Task: estimate the PET-MAD-S 1.6 (machine-learned potential) result for a neutral B vacancy in Ga3BN2P2 (space group P3m1) (32-atom cell, from the pure elements).
Answer: energy of formation 3.52 eV

Task: estimate the r²SCAN+SOC result for InSn (space group Pmmn) (remark: doubtful: it relaxed to a cell whose proportions differ from the given one's by over 8%).
Answer: atomic volume 26.9 Å^3/atom

Task: estimate the TM result for Pt4SeS7 (space group Pm) (remark: doubtful: it includes the strain energy of another functional's geometry).
Answer: ΔE_f -0.39 eV/atom

Task: estimate the DFT-PBEsol result for a Fe-for-vanadium substitution (Fe(V)) in zircon-type LaVO4 (1 in 6) (remark: doubtful: two programs disagree under PBEsol).
Answer: energy of substitution 5.73 eV

Q: What does DFT-PBEsol give for a neutral Mn vacancy (VMn) in a sheet of CdMn2Br6 (36-atom cell)?
A: The workfunction is 5.90 eV.

Task: estimate the optB88-vdW result for an I-for-At substitution (IAt) in PbAt2 (space group C2/m) (1 in 24).
Answer: calculated maximum bandgap in the neighbourhood of the Fermi energy 1.555 eV and calculated HOMO-LUMO gap 1.555 eV

Task: estimate the DFT-r2SCAN result for a Bi-for-Te substitution (BiTe) (site 3 of 6) in MgHg2Te3 (space group P3m1) (1 in 18) (remark: doubtful: the moment doesn't fit the electron count, so bands are partly filled on this k-mesh).
Answer: total spin magnetic moment of the cell 0.531 μ_B and maximum site-projected spin moment 0.094 μ_B

Q: What does DFT-HSE06 give for the (110) surface of Sc4CoNi3 (space group P4/mmm) (6.6 Å film) (remark: doubtful: it includes the strain energy of another functional's geometry)?
A: The surface energy σ is 1.56 J/m^2.